DFT results

RbLaIrO4 (I4mm) (+2% biaxial strain in the (100) plane) was studied in PBE, where its mean density of states in a window of roughly ±0.2 eV centred on EF equals 0.374 states/eV per atom, its strain energy Es equals 1.487 meV/atom and its mean in-plane stress σ∥ (positive = tensile) equals 2.885 GPa.

Within PBE+D3(BJ), Hf2TaS5Se (P3m1) (+1% uniaxial strain along [1-100]) is found to have a mean density of states in a window of roughly ±0.2 eV centred on EF of 0.287 states/eV per atom, a strain energy Es of 0.831 meV/atom and a longitudinal stress in uniaxial tension (+) or compression (−) of 1.344 GPa.

Within PBE, MgNiZn (Imma) (-1.5% uniaxial strain along [100]) is found to have a mean density of states in a window of roughly ±0.2 eV centred on EF of 0.432 states/eV per atom.

Within PBE, Cu2ClI (R-3m) (remark: doubtful) is found to have a mean density of states in a window of roughly ±0.2 eV centred on EF of 0.078 states/eV per atom.